Computed values

At the LDA+U level, hexagonal NaMg₅ (P6/mmm) (on the lattice of SrMg5) shows a DOS within ~0.2 eV of EF of 0.435 states/eV per atom. According to r²SCAN, monoclinic Rh₃CoCu₆Al₂ (Cm) has a cell volume per atom of 12.5 Å3/atom. According to GGA-PBEsol, rhombohedral La₂OSeF₂ (R3̄m) has a mh* (harmonic average over directions) of 1.168 m_e. At the r²SCAN level, tetragonal WTaPd₄ (P4/mmm) shows a DOS within ~0.2 eV of EF of 0.707 states/eV per atom. At the r²SCAN level, tetragonal K₂MgCl₂I₂ (I4/mmm) (at 2 GPa) shows a computed Eg^dir of 4.548 eV. At the r²SCAN level, tetragonal Ti₅In₁₁ (P4mm) shows a lattice parameter a of 4.251 Å, a c-axis lattice parameter of 18.15 Å, a volumetric mass density of 7.606 g/cm³ and a mean NN distance of 2.974 Å. According to DFT-LDA, CsInHgSe2 (Cmme) (remark: doubtful: it includes the strain energy of another functional's geometry) has an E_form of -0.41 eV per atom. According to SOGGA, orthorhombic Hf₂ZnAl (Pmmm) has an E_form of -0.27 eV per atom. According to HSE, Y2Co6Al3B (P-6m2) (on the lattice of Y2Ir6Al3B) has a computed band-gap energy of 0.00 eV. At the r²SCAN level, monoclinic Ag₃Al₅ (Cm) (-1% biaxial strain in the (001) plane) shows a maximum distance from Ag to its first-shell neighbors of 2.943 Å and an εzz (z normal to the (001) plane) of 1.001 %. At the r²SCAN level, monoclinic CdZn₄Se₃Te₂ (Cm) (+0.8% biaxial strain in the (001) plane) shows a strain energy Es of 0.839 meV/atom and an avg. in-plane stress (+ = tension) of 0.638 GPa. At the PET-OMat-S (machine-learned potential) level, tetragonal AlCrNi₂C (P4/mmm) shows a min. optical phonon freq. at Γ (imag. as negative) of 104.8 1/cm. At the DFT-LDA level, cubic CaCu (Pm3̄m) shows a cell volume per atom of 19.9 Å3/atom. According to MACE-MPA-0 (machine-learned potential), rhombohedral SrBi₂TiO₆ (R3) (remark: without LO-TO splitting) has a highest-frequency Γ mode without LO–TO splitting of 597 1/cm. At the r2SCAN+rVV10 level, orthorhombic Ru₆Pd₅Ni (Immm) shows a DOS within ~0.4 eV of EF of 1.359 states/eV per atom. According to PET-OMat-S (machine-learned potential), tetragonal YCr₂Ge₂ (I4/mmm) has a cell volume per atom of 16.8 Å3/atom.